Calculations on a random alloy of SrW0.1Mo0.9O4 in I41/a with r2SCAN yield an average W–O bond length of 1.79 Å and an average Mo–O bond length of 1.77 Å.

Calculations on a random alloy of Y1.5Ca0.5Ru2O7 in Fd-3m with r2SCAN yield an average Y–O bond length of 2.39 Å and an average Ca–O bond length of 2.47 Å.

Calculations on a chemically disordered alloy of Ba2Mg0.5Zn0.5TeO6 in Fm-3m with r2SCAN yield an average Mg–O bond length of 2.13 Å and an average Zn–O bond length of 2.13 Å.

Calculations on a chemically disordered alloy of Cd0.9Zn0.1SnAs2 in I-42d with r2SCAN+rVV10 yield an average Cd–As bond length of 2.64 Å and an average Zn–As bond length of 2.49 Å.

With r2SCAN, we obtain for a chemically disordered alloy of Y0.5Mg0.5B2 in P6/mmm an average Y–B bond length of 2.64 Å and an average Mg–B bond length of 2.61 Å.

Calculations on a chemically disordered alloy of Sn(S0.8705Te0.1295)2 in P-3m1 with r2SCAN+rVV10 yield an average Sn–S bond length of 2.59 Å and an average Sn–Te bond length of 2.87 Å.

With r2SCAN, we obtain for a chemically disordered alloy of (Ir0.738Rh0.262)2P in Fm-3m an average Ir–P bond length of 2.40 Å and an average Rh–P bond length of 2.40 Å.

With r2SCAN, we obtain for a chemically disordered alloy of Ge2.667Si0.333N4 in P63/m an average Ge–N bond length of 1.84 Å and an average Si–N bond length of 1.75 Å.

With r2SCAN, we obtain for a chemically disordered alloy of Ni0.746Co0.254 in Fm-3m an average NN distance d(Ni–Ni) of 2.46 Å, an average Ni–Co bond length of 2.47 Å and an average NN distance d(Co–Co) of 2.44 Å.

Calculations on a chemically disordered alloy of CaZn3.7Ni1.3 in P6/mmm with r2SCAN yield an average NN distance d(Zn–Zn) of 2.61 Å, an average Zn–Ni bond length of 2.51 Å and an average NN distance d(Ni–Ni) of 2.52 Å.

Calculations on a chemically disordered alloy of Sr1.1Ba1.9V2O8 in R-3m with r2SCAN yield an average Sr–O bond length of 2.76 Å and an average Ba–O bond length of 2.84 Å.

Calculations on a chemically disordered alloy of La0.75Y0.25NbO4 in C2/c with r2SCAN yield an average La–O bond length of 2.50 Å and an average Y–O bond length of 2.40 Å.

Calculations on a chemically disordered alloy of LuV0.5P0.5O4 in I41/amd with r2SCAN yield an average V–O bond length of 1.70 Å and an average P–O bond length of 1.54 Å.

With r2SCAN, we obtain for a chemically disordered alloy of ZnO0.938Te0.062 in P63mc an average Zn–O bond length of 1.99 Å and an average Zn–Te bond length of 2.49 Å.

Calculations on a random alloy of Cr1.5Ta1.5B4 in Immm with r2SCAN yield an average Cr–B bond length of 2.34 Å and an average Ta–B bond length of 2.38 Å.

With r2SCAN, we obtain for a chemically disordered alloy of Hf5Ge0.75Sn2.25 in P63/mcm an average Hf–Ge bond length of 2.88 Å, an average Hf–Sn bond length of 2.97 Å, an average NN distance d(Ge–Ge) of 3.39 Å, an average Ge–Sn bond length of 3.39 Å and an average NN distance d(Sn–Sn) of 3.34 Å.